When a (010) slab of CuCdAlTe3 (Cm, no. 8) (8.7 Å thin film) is calculated with WC, the calculated bandgap energy is 1.35 eV. We ran r2SCAN+rVV10 on a (110) slab of TiAuAl (I4mm, no. 107) (4.1 Å thin film) and found that its D(E) averaged from about 0.2 eV below to about 0.2 eV above EF is 1.315 states/eV per atom. We ran r2SCAN+rVV10 on Cr2AsPS8 (Cm, no. 8) and found that its directionally averaged hole effective mass (harmonic mean) is 1.145 m_e, its Voigt–Reuss–Hill shear modulus is 21.06 GPa, its E_VRH is 51.92 GPa, its maximum spin magnetic moment on a single atom is 2.833 Bohr magnetons, its formation energy referenced to the C2/m phases of CrPS4 and CrAsS4 is 2.606 meV atom⁻¹ and its ν (Hill average) is 0.233. We ran r2SCAN meta-GGA on TaNbC2 (R3m, no. 160) and found that its length of lattice vector a is 3.118 Å and its lattice constant c is 16.23 Å. We ran HSE06 hybrid DFT on a (101) slab of MoCu (P4/mmm, no. 123) (8.7 Å thin film) and found that its calculated bandgap energy is 0.00 eV. When a cadmium-on-indium substitution (CdIn) (site 2 of 3) in In2GaAlSb4 (P-4m2, no. 115) (1-in-8 replacement) is calculated with DFT-LDA (remark: doubtful), the total spin moment per cell is 0.000 Bohr magnetons and the maximum spin magnetic moment on a single atom is 0.000 Bohr magnetons. When a neutral platinum-on-zirconium antisite defect (PtZr) in ZrMnPt2 (I4/mmm, no. 139) (32-atom cell, chemical potentials of the pure elements) is calculated with vdW-DF2 (remark: doubtful: it includes the strain energy of another functional's geometry), the defect formation enthalpy ΔHf is 1.23 eV. When a neutral C vacancy (next to 4 Hf and 2 Zr) in HfZr4C5 (I4/mmm) (50-atom cell, from the pure elements) is calculated with SOGGA (remark: doubtful: it includes the strain energy of another functional's geometry), the defect formation enthalpy ΔHf is 1.12 eV. When a neutral yttrium vacancy (VY) in YFeC (P42/mmc, no. 131) (24-site supercell) is calculated with TM, the D(E) averaged from about 0.4 eV below to about 0.4 eV above EF is 0.630 states/eV per atom, the degree of spin polarisation around EF is -34.15 %, the total spin moment per cell is 12.79 Bohr magnetons and the maximum spin magnetic moment on a single atom is 2.269 Bohr magnetons. We ran rev-vdW-DF2 on a selenium-on-sulfur substitution (SeS) (site 3 of 4) in HfZr2TaS8 (C2/m, no. 12) (1-in-16 replacement) and found that its D(E) averaged from about 0.4 eV below to about 0.4 eV above EF is 0.295 states/eV per atom. When a neutral Sc vacancy (5-fold site) in Sc3Pd2 (R-3) (30-atom cell, Sc-rich) is calculated with DFT (PBEsol), the defect formation enthalpy ΔHf is 2.37 eV. When TaSiGe (P3112, no. 151) is calculated with r2SCAN meta-GGA, the atomic volume is 15.2 Å^3/atom.